DFT results

Task: estimate the r2SCAN+rVV10 result for CoTeCl (P3m1).
Answer: ρ 5.67 g/cc, E_compound − E_competing phases 149 meV per atom and cohesion energy 3.42 eV atom⁻¹

Task: estimate the DFT (PBE) result for K2NaAlF6 (Fm-3m).
Answer: ρ 2.85 g/cc, E_compound − E_competing phases -33 meV per atom and cohesion energy 4.50 eV atom⁻¹
Experiment gives it a density of 3.002 g/cm³ (elpasolite, calculated from X-ray cell).

Task: estimate the r2SCAN+U result for Sr2CoGaO5 (Cc).
Answer: ρ 5.28 g/cc and E_compound − E_competing phases 3 meV per atom

Q: What does r2SCAN+rVV10 give for stannite Cu2HgSiTe4?
A: The ρ is 6.53 g/cc, the E_compound − E_competing phases is 0 meV per atom and the cohesion energy is 3.11 eV atom⁻¹.
In the lab, it shows a density of 6.5416 g/cm³ (tetragonal, calculated from X-ray cell).

Task: estimate the r2SCAN meta-GGA result for ScTiV2B6 (Amm2, no. 38).
Answer: ρ 4.74 g/cc, E_compound − E_competing phases 62 meV per atom, cohesion energy 6.43 eV atom⁻¹ and electronic density of states at the Fermi level N(EF) 0.30 per eV per atom

Task: estimate the DFT (PBE) result for FeF4 (R-3).
Answer: ρ 3.02 g/cc, E_compound − E_competing phases 8 meV per atom and cohesion energy 3.84 eV atom⁻¹

Task: estimate the DFT (PBE) result for Y2MnRh3 (R-3m, no. 166).
Answer: ρ 8.40 g/cc, E_compound − E_competing phases 1 meV per atom, cohesion energy 5.56 eV atom⁻¹ and electronic density of states at the Fermi level N(EF) 0.64 per eV per atom

Task: estimate the r2SCAN meta-GGA result for LiGdO2 (Pnma, no. 62).
Answer: ρ 6.30 g/cc, E_compound − E_competing phases -1 meV per atom and cohesion energy 5.89 eV atom⁻¹

Task: estimate the r2SCAN meta-GGA result for CaPt(CN)2 (Cmcm, no. 63).
Answer: ρ 4.65 g/cc, E_compound − E_competing phases 223 meV per atom, cohesion energy 5.89 eV atom⁻¹ and electronic density of states at the Fermi level N(EF) 0.06 per eV per atom

Task: estimate the DFT (PBE) result for SrCuP (P6_3/mmc, no. 194).
Answer: ρ 4.80 g/cc, E_compound − E_competing phases -125 meV per atom, cohesion energy 3.71 eV atom⁻¹ and electronic density of states at the Fermi level N(EF) 0.09 per eV per atom

Task: estimate the r2SCAN meta-GGA result for LaRh3B2 (P6/mmm) (no spin).
Answer: ρ 9.52 g/cc, cohesion energy 6.16 eV atom⁻¹ and electronic density of states at the Fermi level N(EF) 0.48 per eV per atom

Q: What does r2SCAN+rVV10 give for Li2PdF6 (P4_2/mnm, no. 136)?
A: The ρ is 4.14 g/cc, the E_compound − E_competing phases is -128 meV per atom and the cohesion energy is 3.77 eV atom⁻¹.
Experiment gives Li2PdF6 (P42/mnm) a density of 4.02 g/cm³ (Na2SnF6 type, X-ray).

Q: What does r2SCAN+rVV10 give for KYTe2 (R-3m, no. 166)?
A: The ρ is 4.55 g/cc, the E_compound − E_competing phases is -161 meV per atom and the cohesion energy is 4.23 eV atom⁻¹.

Task: estimate the r2SCAN meta-GGA result for TaOF3 (tantalum oxytrifluoride) (Cmcm, no. 63).
Answer: ρ 6.36 g/cc, E_compound − E_competing phases -36 meV per atom and cohesion energy 6.11 eV atom⁻¹

Task: estimate the DFT (PBE) result for PrFe2B6 (Cmmm, no. 65).
Answer: ρ 6.19 g/cc, E_compound − E_competing phases 48 meV per atom and electronic density of states at the Fermi level N(EF) 0.33 per eV per atom

Q: What does r2SCAN+rVV10 give for CuMgI3 (C222, no. 21)?
A: The ρ is 4.58 g/cc, the E_compound − E_competing phases is 63 meV per atom and the cohesion energy is 2.81 eV atom⁻¹.

Task: estimate the r2SCAN meta-GGA result for NaBe2AlO4 (P-3m1, no. 164).
Answer: ρ 3.36 g/cc, E_compound − E_competing phases 67 meV per atom and cohesion energy 5.78 eV atom⁻¹

Q: What does r2SCAN meta-GGA give for Li2SnSe3 (Cc, no. 9)?
A: The ρ is 3.97 g/cc, the E_compound − E_competing phases is -17 meV per atom and the cohesion energy is 3.30 eV atom⁻¹.
In experiments on Li2SnSe3 (monoclinic), the density is 4.078 g/cm³ (single crystal, calculated from X-ray cell).

Task: estimate the DFT (PBE) result for MnHg (Pnma, no. 62).
Answer: ρ 11.67 g/cc, E_compound − E_competing phases 351 meV per atom, cohesion energy 1.69 eV atom⁻¹ and electronic density of states at the Fermi level N(EF) 0.54 per eV per atom

Task: estimate the r2SCAN meta-GGA result for CaLu3Ni2Ge6 (P6/mmm, no. 191).
Answer: ρ 8.09 g/cc, E_compound − E_competing phases 25 meV per atom, cohesion energy 4.66 eV atom⁻¹ and electronic density of states at the Fermi level N(EF) 0.27 per eV per atom

Q: What does r2SCAN meta-GGA give for ZnGeN2 (Pmc21)?
A: The ρ is 6.09 g/cc and the cohesion energy is 4.04 eV atom⁻¹.

Task: estimate the r2SCAN meta-GGA result for KCaGa2Sn2 (P6_3/mmc, no. 194).
Answer: ρ 4.36 g/cc, E_compound − E_competing phases -7 meV per atom, cohesion energy 2.98 eV atom⁻¹ and electronic density of states at the Fermi level N(EF) 0.20 per eV per atom

Task: estimate the r2SCAN meta-GGA result for GdZnGe (P6_3/mmc, no. 194).
Answer: ρ 7.94 g/cc, cohesion energy 3.87 eV atom⁻¹ and electronic density of states at the Fermi level N(EF) 0.19 per eV per atom

Task: estimate the r2SCAN+rVV10 result for CsNa2Cu2Cl7 (P2/c, no. 13).
Answer: ρ 3.19 g/cc, E_compound − E_competing phases 62 meV per atom and cohesion energy 3.18 eV atom⁻¹

Task: estimate the r2SCAN meta-GGA result for CaRh6As4 (P-6m2, no. 187).
Answer: ρ 9.31 g/cc, E_compound − E_competing phases 0 meV per atom, cohesion energy 4.91 eV atom⁻¹ and electronic density of states at the Fermi level N(EF) 0.47 per eV per atom

Q: What does r2SCAN+rVV10 give for BaMgSnS4 (I-4, no. 82)?
A: The ρ is 3.52 g/cc and the cohesion energy is 4.24 eV atom⁻¹.

Q: What does r2SCAN meta-GGA give for SrFeH8 (P4/nmm, no. 129)?
A: The ρ is 3.12 g/cc, the E_compound − E_competing phases is 48 meV per atom and the cohesion energy is 2.73 eV atom⁻¹.

Q: What does r2SCAN+rVV10 give for Cs3ScCl6 (Fm-3m, no. 225)?
A: The ρ is 3.01 g/cc, the E_compound − E_competing phases is 66 meV per atom and the cohesion energy is 3.87 eV atom⁻¹.

Q: What does r2SCAN meta-GGA give for A15 Nb3Pb?
A: The ρ is 10.52 g/cc, the cohesion energy is 5.50 eV atom⁻¹ and the electronic density of states at the Fermi level N(EF) is 1.49 per eV per atom.

Task: estimate the r2SCAN+rVV10 result for LiAg2SbS3 (Cc, no. 9).
Answer: ρ 4.75 g/cc and cohesion energy 3.30 eV atom⁻¹

Q: What does r2SCAN+U give for B1 manganese(II) oxide?
A: The ρ is 5.36 g/cc and the E_compound − E_competing phases is 6 meV per atom.
Measurements on it find a density of 5.43 g/cm³ (293 K).

Q: What does r2SCAN+U give for MnO(SO4) (Pnma, no. 62)?
A: The ρ is 3.66 g/cc.